Simulation summary

At the PBEsol on r2SCAN geometries level, interstitial Pd in MoP (P-6m2) (remark: not checked against measurements) shows a solution energy (against bulk Pd) of 5.04 eV.
According to DFT-r2SCAN, interstitial Ir in WN (Pm-3m) (remark: not checked against measurements; it pushes an atom of W off its site) has a solution energy (against bulk Ir) of 3.02 eV.
According to RPBE on r2SCAN geometries, a Fe-for-Si substitution in titanium monosilicide (Pnma, No. 62) (chemical potentials bounded by the elemental phases or spontaneous vacancy formation, competing compounds not considered) (remark: not checked against measurements) has a solution energy (Ti-rich, Fe from bulk Fe) of -0.03 eV and a solution energy (Si-rich, Fe from bulk Fe) of 1.45 eV.
At the optB86b-vdW on r2SCAN geometries level, substitutional In in osmium (P63/mmc, No. 194) (remark: not checked against measurements) shows a solution energy (against bulk In) of 2.13 eV.
According to PBEsol on r2SCAN geometries, a Fe-for-Ta substitution in ditantalum nitride (P-31m, No. 162) (remark: not checked against measurements) has a solution energy (against bulk Fe and bulk Ta) of 2.10 eV.
At the DFT-r2SCAN level, Sn on Ti's site in TiSi2 (Cmcm) (rich limits set by the pure elements or spontaneous vacancies, ignoring other compounds) (remark: not checked against measurements) shows a solution energy (Ti-rich, Sn from bulk Sn) of 6.25 eV and a solution energy (Si-rich, Sn from bulk Sn) of 4.83 eV.
At the RPBE level, Br bound to a monovacancy in cobalt (Fm-3m, No. 225) (FM state, Br 12-fold coordinated to Co, vacancy formation energy included, Br chemical potential from Br2(g)) (remark: not checked against measurements) shows a solution energy (without zero-point energy) of 3.12 eV and a solution energy (with zero-point energy) of 3.13 eV.
According to r2SCAN on r2SCAN+rVV10 geometries, one triplet O2 molecule in vitreous As2Se3 (most stable site in a single supercell, center 2.8 Å from the nearest unperturbed host atom, shortest guest–host distance d(O–As) = 3.00 Å) (remark: not checked against measurements; a learned potential made the glass; the search can miss sites where the gas takes an electron or reacts) has a solution energy (from the free gas, negative if bound) of 0.08 eV.